Computed values

We ran HSE06 on r2SCAN+rVV10 geometries on (Ga, Nb) co-doped SrHfO₃ perovskite (1 Ga and 1 Nb on Hf sites per 8 f.u.) (minimum-energy configuration among those examined, no residual stress, sp. gr. P-1) (remark: not checked against measurements) and found that its calculated band gap is 4.55 eV.
We ran HSE06 on r2SCAN+rVV10 geometries on polar orthorhombic (Pca21) ZrO2 with Ga on 6.25% of the cation sites and Nb on 6.25% of the cation sites (stress-free, one quasi-random Zr28Ga2Nb2O64 cell, uniform polarization reversal through the tetragonal structure) and found that its calculated band gap (at the transition state) is 4.80 eV.